In2Ga3As2Sb3 (Imm2) by AK13 → hole mass (harmonic mean over directions) 0.074 m_e
BeZn3Se2STe (Cm) by r2SCAN → hole mass (harmonic mean over directions) 0.366 m_e